1. Li8PbSn2 in R-3m: DFT-r2SCAN avg. Bader charge (Li) 0.85 e, avg. Bader charge (Pb) -2.69 e, avg. Bader charge (Sn) -2.05 e
2. hexagonal In3La5Ba in P-62m: DFT-r2SCAN avg. Bader charge (Ba) 0.85 e, avg. Bader charge (La) 0.93 e, avg. Bader charge (In) -1.84 e
3. rhombohedral Pr(HCO2)3 in R3m: DFT-r2SCAN avg. Bader charge (Pr) 2.37 e, avg. Bader charge (H) 0.12 e, avg. Bader charge (C) 1.68 e, avg. Bader charge (O) -1.30 e
4. tetragonal In2YSr in P4/mmm: DFT-r2SCAN avg. Bader charge (Sr) 1.27 e, avg. Bader charge (Y) 1.45 e, avg. Bader charge (In) -1.36 e